- θ-Al2O3 (space group C2/m), Hf on Al's site next to Si on Al's site, charge 0, Cs symmetry: r2SCAN mean distance from Si to 3 O neighbours (for the defect's Si) 1.718 Å, net spin moment 0 μB
- baddeleyite-type hafnium oxide, Si incorporated on the Hf sublattice paired with Lu incorporated on the Hf sublattice, q = -1, point group C1: RPBE at r²SCAN's lattice mean distance from Si to 3 O neighbours (for the defect's Si) 1.673 Å